Q: What does r²SCAN with semicore states give for an O atom (bonded to 1 Ga and 2 Zn at 1.83 to 1.88 Å) in a-InGaZnO4 (low density, 5.53 g/cc) (melt-quench model no. 4, without defects) (remark: such values missed their lab check; a learned potential made the glass)?
A: The ¹⁷O QCC (C_Q) is 3.79 MHz.

Q: What does LAK on r²SCAN geometries give for an O atom (bonded to 3 Ga; 3.12 Å from the defect) at an O vacancy holding one H (charge -1; as H on metal; the missing O was bonded to 3 Ga; nearest metals Ga at 1.4 Å, Zn at 2.0 Å, Ga at 2.3 Å, Zn at 3.0 Å and Ga at 3.2 Å) in In-Ga-Zn oxide (amorphous, 1:2:1 metal atomic ratio) (remark: such values missed their lab check; a learned potential made the glass; metals trap two of the electrons, and in HSE06 such forms are almost never as stable as charge +1)?
A: The ¹⁷O QCC (C_Q) is 5.01 MHz.

Task: estimate the r²SCAN result for an O atom (bonded to 2 In and 2 Ga; 2.48 Å from the defect) at an O vacancy (charge +2; the missing O was bonded to 1 In and 2 Ga; nearest metals Ga at 2.3 Å, Ga at 2.3 Å, Ga at 2.6 Å, Ga at 2.8 Å and In at 3.1 Å) in In-Ga-O in the amorphous phase (In:Ga at. ratio 1:1) (remark: such values missed their lab check; a learned potential made the glass).
Answer: ¹⁷O QCC (C_Q) 4.29 MHz and η (EFG) 0.46

Task: estimate the HSE06 on r²SCAN geometries result for an O atom (bonded to 3 Ga; 2.87 Å from the defect) at an O vacancy holding one H (charge -1; as H on metal; the missing O was bonded to 2 Ga and 2 Zn; nearest metals Ga at 1.8 Å, Ga at 2.2 Å, Zn at 2.4 Å, Zn at 2.6 Å and Zn at 2.9 Å) in amorphous In-Ga-Zn oxide (In:Ga:Zn = 1:3:6) (remark: such values missed their lab check; a learned potential made the glass; metals trap two of the electrons, and in HSE06 such forms are almost never as stable as charge +1).
Answer: ¹⁷O QCC (C_Q) 6.21 MHz

Q: What does HSE06 on r²SCAN geometries give for an O atom (bonded to 1 In and 3 Zn; 3.78 Å from the defect) at an O vacancy holding two H (charge +2; as one H on metal and a hydroxyl; the missing O was bonded to 4 In; nearest metals In at 1.9 Å, In at 2.2 Å, In at 2.3 Å, In at 2.3 Å and Zn at 3.5 Å) in In-Zn-O in the amorphous phase (In:Zn at. ratio 1:1) (remark: such values missed their lab check; a learned potential made the glass)?
A: The ¹⁷O QCC (C_Q) is 3.52 MHz.

Task: estimate the HSE06 on r²SCAN geometries result for an O atom (bonded to 1 Ga and 2 Zn; 3.48 Å from the defect) at interstitial H (charge +1; as a hydroxyl; nearest metals Zn at 2.4 Å, Ga at 2.5 Å, In at 2.7 Å, Zn at 2.8 Å and Ga at 3.1 Å) in In-Ga-Zn oxide (amorphous, 2:1:1 metal atomic ratio) (remark: such values missed their lab check; a learned potential made the glass).
Answer: ¹⁷O QCC (C_Q) 4.47 MHz

Q: What does HSE06 on r²SCAN geometries give for an O atom (bonded to 2 In and 1 Ga; 2.78 Å from the defect) at an O vacancy holding two H (charge +2; as one H on metal and a hydroxyl; the missing O was bonded to 3 In and 1 Zn; nearest metals In at 1.9 Å, In at 2.3 Å, Zn at 2.6 Å, In at 2.8 Å and In at 3.4 Å) in In-Ga-Zn oxide (amorphous, 10:1:1 metal atomic ratio) (remark: such values missed their lab check; a learned potential made the glass)?
A: The ¹⁷O QCC (C_Q) is 4.13 MHz.

Q: What does r²SCAN give for an O atom (bonded to 3 Ga; 3.99 Å from the defect) at an O vacancy holding one H (charge +1; as H on metal; the missing O was bonded to 3 Ga; nearest metals Ga at 1.8 Å, Ga at 1.8 Å, Ga at 2.6 Å, Ga at 3.1 Å and Ga at 3.4 Å) in non-crystalline Ga2O3 (remark: such values missed their lab check; a learned potential made the glass)?
A: The ¹⁷O QCC (C_Q) is 5.99 MHz and the η (EFG) is 0.76.

Q: What does HSE06 on r²SCAN geometries give for an O atom (bonded to 1 In, 1 Ga and 2 Zn; 3.83 Å from the defect) at interstitial H (charge +1; as a hydroxyl; nearest metals Ga at 2.3 Å, Zn at 2.4 Å, Ga at 2.7 Å, Zn at 2.9 Å and Ga at 3.6 Å) in In-Ga-Zn oxide (amorphous, 1:1:2 metal atomic ratio) (remark: such values missed their lab check; a learned potential made the glass; the sign means little, as η is near 1)?
A: The ¹⁷O QCC (C_Q) is -1.89 MHz.

Q: What does r²SCAN give for an O atom (bonded to 3 In and 2 Zn; to 3 In and 1 Zn without the defect; 3.17 Å from the defect) at an O vacancy holding one H (charge -1; as H on metal; the missing O was bonded to 1 In and 2 Zn; nearest metals Zn at 1.9 Å, Zn at 1.9 Å, In at 2.5 Å, Zn at 3.0 Å and Ga at 3.1 Å) in In-Ga-Zn oxide (amorphous, 1:1:4 metal atomic ratio) (remark: such values missed their lab check; a learned potential made the glass; metals trap two of the electrons, and in HSE06 such forms are almost never as stable as charge +1; includes a lasting rearrangement of the glass)?
A: The ¹⁷O QCC (C_Q) is -1.09 MHz and the η (EFG) is 0.79.

Q: What does HSE06 on r²SCAN geometries give for an O atom (bonded to 1 In and 3 Zn; 2.48 Å from the defect) at interstitial H (charge -1; as H on metal; nearest metals Zn at 1.7 Å, Zn at 1.9 Å, Zn at 2.3 Å, Zn at 2.6 Å and Zn at 3.1 Å) in In-Zn-O in the amorphous phase (In:Zn at. ratio 1:5) (remark: such values missed their lab check; a learned potential made the glass; usually not the lowest form at this charge)?
A: The ¹⁷O QCC (C_Q) is 2.65 MHz.

Q: What does r²SCAN give for an O atom (bonded to 1 In and 3 Zn; 2.87 Å from the defect) at interstitial H (charge -1; as a hydroxyl; nearest metals Zn at 2.0 Å, Zn at 2.2 Å, Zn at 2.6 Å, In at 2.6 Å and Zn at 2.7 Å) in In-Zn-O in the amorphous phase (In:Zn at. ratio 1:3) (remark: such values missed their lab check; a learned potential made the glass; it may ionize in a larger cell; metals trap two of the electrons, and in HSE06 such forms are almost never as stable as charge +1)?
A: The ¹⁷O QCC (C_Q) is 3.11 MHz and the η (EFG) is 0.51.